Computed values

Task: estimate the r²SCAN result for BaPtAg2In4 (R-3m).
Answer: mean Bader charge (Ba) 1.25 e, mean Bader charge (Pt) -1.17 e, mean Bader charge (Ag) -0.46 e and mean Bader charge (In) 0.21 e

Task: estimate the r2SCAN+U result for K2TlCeCl6 (P21/c).
Answer: energy above hull 34 meV/atom and density 3.20 g/cm³

Q: What does r2SCAN+rVV10 shifted to the HSE06 gap give for NaLuPo2 (R-3m)?
A: The refractive index at 589 nm (across c) is 3.77 and the refractive index at 589 nm (along c) is 3.11.

Task: estimate the r²SCAN result for AgGeLa4N (Cmcm, no. 63).
Answer: elastic constant (C44) 17.6 GPa, elastic constant (C55) 43.5 GPa and elastic constant (C66) 14.8 GPa